First-principles data

| Compound | Space group | Theory | Share of the lattice thermal conductivity that is tunnelling between modes at 300 K by the Boltzmann equation in HSE06 [%] | Ratio of the best direction's lattice thermal conductivity to the worst's at 300 K by the Boltzmann equation in HSE06 | Lattice thermal conductivity in its worst direction at 300 K by the Boltzmann equation in HSE06 [W/(m K)] | Mean width of the phonons, as a share of their frequency, at 300 K by the Boltzmann equation in HSE06 [%] | Mean lattice thermal conductivity in HSE06 at 300 K [W/(m K)] |
|---|---|---|---|---|---|---|---|
| ErZn$_3$P$_3$ | P6$_3$/mmc | Boltzmann equation in the hybrid HSE06 | 5.31 | 4.50 | 1.09 | 4.16 | 3.63 |